DFT results

Calculations on a freestanding (1̄11)-oriented monoclinic ZrO₂ (P21/c) thin film with a thickness of 6 cation layers (bare, doped with 1 Ti for Zr per 44 Å² cell, dopants in the middle layers) with r²SCAN+rVV10 (remark: not checked against measurements) yield a mean effective coordination number of Ti of 5.4, a mean bond length of Ti of 1.995 Å, a mean Bader charge of Ti of 2.33 e and a mean change in the bond vectors far from the dopants of 0.01 Å.

Calculations on an isolated slab with 6 metal-atom layers built from bulk ferroelectric Pca21 Hf₀.₅Zr₀.₅O₂ in the (001) orientation (polar axis c, Hf and Zr in alternate planes, 1×2 cell, with 2 × (OH⁻ added on the positive face and H⁺ added on the negative face), doped with 1 Ti for Hf per 53 Å² cell, dopants in the outermost cation layer at the polarization's positive face) with r²SCAN+rVV10 (remark: not checked against measurements) yield a mean effective coordination number of Ti of 4.2, a mean bond length of Ti of 1.867 Å, a mean Bader charge of Ti of 2.26 e and a mean change in the bond vectors far from the dopants of 0.00 Å.